Simulation summary

* CaScCu2Ga2 (space group P-3m1), (11-20) surface, 8.6 Å film: vdW-DF density of states within about 0.2 eV of the Fermi level 0.763 states/eV per atom
* Ti3Se4 (space group C2/m): OFR2 density of states within about 0.2 eV of the Fermi level 0.874 states/eV per atom
* FeIr<sub>3</sub>Zn<sub>2</sub> intermetallic (space group Cmmm, orthorhombic), (0 1 0) facet, 6.3 Å film: r²SCAN density of states within about 0.2 eV of the Fermi level 0.683 states/eV per atom, spin polarisation near the Fermi level -11.68 %, largest spin moment on one atom 3.419 μB
* cobalt nickel arsenide (CoNiAs) (space group Pnma, orthorhombic), (0 1 0) facet, 7.0 Å film: LDA density of states within about 0.2 eV of the Fermi level 0.764 states/eV per atom
* WNi2Cu (space group P4/mmm), (110) surface, 3.8 Å film: GGA-PBEsol density of states within about 0.2 eV of the Fermi level 1.070 states/eV per atom
* PtNi2B (space group Cmcm), (010) surface, 8.3 Å film: LDA density of states within about 0.2 eV of the Fermi level 0.694 states/eV per atom
* Ti2TaMo2 (space group R-3m), (0001) surface, 4.6 Å film: r²SCAN density of states within about 0.2 eV of the Fermi level 0.986 states/eV per atom
* Pt5Pd3 (space group P4/mmm), (110) surface, 7.8 Å film: r2SCAN+rVV10 density of states within about 0.2 eV of the Fermi level 1.647 states/eV per atom
* Nb2CoSi2 (space group C2/m), (010) surface, 7.3 Å film: r²SCAN density of states within about 0.2 eV of the Fermi level 0.801 states/eV per atom
* U2Pd2In (space group P4/mbm), (100) surface, 11.2 Å film: GGA-PBEsol density of states within about 0.2 eV of the Fermi level 2.818 states/eV per atom, spin polarisation near the Fermi level 73.17 %, largest spin moment on one atom 2.580 μB
* Au4Al (space group P213), (001) surface, 13.8 Å film: N12 density of states within about 0.2 eV of the Fermi level 0.330 states/eV per atom
* SrZn<sub>2</sub>Sn<sub>2</sub> intermetallic (space group P2<sub>1</sub>/m, monoclinic), (1 0 0) facet, 4.7 Å film: r2SCAN+rVV10 density of states within about 0.2 eV of the Fermi level 0.418 states/eV per atom
* platinum germanide (Pt<sub>8</sub>Ge) (space group I4/mmm, tetragonal): vdW-DF3-opt2 density of states within about 0.2 eV of the Fermi level 1.040 states/eV per atom
* Sc5IrPt4 (space group P4/mmm): BEEF-vdW density of states within about 0.2 eV of the Fermi level 0.599 states/eV per atom
* tantalum ruthenium silicide (TaRu<sub>5</sub>Si<sub>4</sub>) (space group P4/mmm, tetragonal), (1 1 0) facet, 6.2 Å film: vdW-DF-C09 density of states within about 0.2 eV of the Fermi level 0.487 states/eV per atom
* Y3Ag2Al (space group P4/mmm): SOGGA density of states within about 0.2 eV of the Fermi level 0.674 states/eV per atom